First-principles data

## bare La₂O₃(0001) in its hexagonal polymorph, ordered monolayer of the amine C4H11N (R-NH2 → RNH2*, R = butyl), coverage 3.74 molecules nm⁻², 2 per surface cell
rev-vdW-DF2 results
remark: this kind of calculation missed its lab check
monolayer thickness (from the uncoated surface's top atom to the molecules', not counting H): 4.5 Å

## clean RuO₂(110), ordered monolayer of the amine C18H39N (R-NH2 → RNH2*, R = octadecyl), coverage 2.55 molecules nm⁻², 1 per surface cell
rev-vdW-DF2 results
remark: this kind of calculation missed its lab check; r2SCAN+rVV10's magnetism here may be an artefact; without spin, though the layer may be magnetic
monolayer thickness (from the uncoated surface's top atom to the molecules', not counting H): 10.9 Å